1. Cu3TeS3F (R3m), Al substituting for Te, 1 in 4: HSE06 calculated largest eigenvalue gap in the neighborhood of the Fermi level 1.381 eV, calculated energy separation between the highest filled and lowest empty states 0.000 eV
2. Ca6Sn2O (P-3m1), neutral Ca vacancy, 27-atom cell: HSE06 calculated largest eigenvalue gap in the neighborhood of the Fermi level 0.398 eV, calculated energy separation between the highest filled and lowest empty states 0.000 eV
3. monoclinic Cd3Zn4O7 (Cm, no. 8), neutral V_Zn (site 3 of 4), 28-atom simulation cell: HSE06 (remark: doubtful) calculated largest eigenvalue gap in the neighborhood of the Fermi level 0.524 eV
4. Hf3SnO8 (P2), Zr substituting for Hf (site 1 of 3), 1 in 6: PBEsol calculated largest eigenvalue gap in the neighborhood of the Fermi level 3.719 eV, calculated energy separation between the highest filled and lowest empty states 3.719 eV
5. Ag4HgGe2S7 (Cc), Pt substituting for Ag (site 4 of 4), 1 in 8: r2SCANh calculated largest eigenvalue gap in the neighborhood of the Fermi level 0.813 eV, calculated energy separation between the highest filled and lowest empty states 0.813 eV, net spin magnetic moment per cell 1 μ_B, maximum local spin moment 0.481 μ_B
6. orthorhombic ZnTeMoO6 (P21212, no. 18), Ta_Mo, 1 in every 4 substituted: HISS calculated largest eigenvalue gap in the neighborhood of the Fermi level 2.640 eV, calculated energy separation between the highest filled and lowest empty states 1.302 eV, net spin magnetic moment per cell 1 μ_B, maximum local spin moment 0.207 μ_B
7. scheelite-type yttrium vanadate: B3LYP calculated largest eigenvalue gap in the neighborhood of the Fermi level 4.852 eV, calculated energy separation between the highest filled and lowest empty states 4.852 eV; vs experiment: YVO4 (I41/amd): band gap = 3.7 eV (phosphor host, Eu activated)
8. triclinic ordered PbS0.5Te0.5 (P-1, no. 2): PBEsol calculated largest eigenvalue gap in the neighborhood of the Fermi level 0.443 eV, calculated energy separation between the highest filled and lowest empty states 0.443 eV
9. monoclinic ordered Mg0.25Zn0.75S0.25Se0.75 (Cm, no. 8): HSE06 calculated largest eigenvalue gap in the neighborhood of the Fermi level 2.816 eV, calculated energy separation between the highest filled and lowest empty states 2.816 eV
10. triclinic ordered AlP0.5As0.5 (P1, no. 1), Sb_As (site 4 of 4), 1 in every 8 substituted: HSE06 calculated largest eigenvalue gap in the neighborhood of the Fermi level 1.995 eV, calculated energy separation between the highest filled and lowest empty states 1.995 eV
11. monoclinic Tl5F3Br2 (C2/m, no. 12), S_Br, with 16.7% sulfur: r2SCAN calculated largest eigenvalue gap in the neighborhood of the Fermi level 1.299 eV, calculated energy separation between the highest filled and lowest empty states 0.176 eV
12. rhombohedral Al6C3N2 (R-3m, no. 166), Re_Al (next to 1 N), 1 in every 24 substituted: HSE06 calculated largest eigenvalue gap in the neighborhood of the Fermi level 0.230 eV, calculated energy separation between the highest filled and lowest empty states 0.000 eV
13. monoclinic Mg2Zn5O7 (C2/m, no. 12): r2SCAN0 calculated largest eigenvalue gap in the neighborhood of the Fermi level 4.529 eV, calculated energy separation between the highest filled and lowest empty states 4.529 eV
14. Pb3SnSSe3 (P1), neutral Pb vacancy (site 3 of 3), 32-atom cell: LDA calculated largest eigenvalue gap in the neighborhood of the Fermi level 0.250 eV, calculated energy separation between the highest filled and lowest empty states 0.250 eV
15. orthorhombic YPS (Pnma, no. 62), Sr_Y (site 2 of 2), 1 in every 16 substituted: r2SCAN+D3(BJ) calculated largest eigenvalue gap in the neighborhood of the Fermi level 0.201 eV, calculated energy separation between the highest filled and lowest empty states 0.000 eV
16. Cd3ZnSSe3 (Pm), neutral S-on-Se antisite (site 3 of 3), 32-atom cell: r2SCAN+D3(BJ) calculated largest eigenvalue gap in the neighborhood of the Fermi level 1.213 eV, calculated energy separation between the highest filled and lowest empty states 1.213 eV